Computed values

[HSE06] 2H-AlN, B_Al-Si_Al associate, charge 0, spin 1/2, about C1 symmetry, nucleus: Al with 4 N at 1.89 to 1.94 Å, 3.09 Å from the atom with the most spin: ²⁷Al quadrupolar coupling constant = -2.56 MHz, electric field gradient asymmetry parameter = 0.72, Voronoi spin population of the atom = 0.017 electrons, l = 0 projected spin population in the atom's PAW sphere = 0.003 electrons, spin-up minus spin-down p occupation in the atom's PAW sphere = 0.004 electrons, d-orbital spin population in the atom's PAW sphere = 0.002 electrons
[r2SCAN on HSE06 geometries] θ-Al2O3 [C2/m], vacancy of O next to interstitial H, charge 0, spin 1/2, on the O site with 3 Al at a mean 1.79 Å, about Cs symmetry, nucleus: Al with 6 O at 1.85 to 2.00 Å, 3.25 Å from the atom with the most spin, mean of 2 alike (remark: this charge is never the stable one): ²⁷Al quadrupolar coupling constant = 2.72 MHz, Voronoi spin population of the atom = 0.005 electrons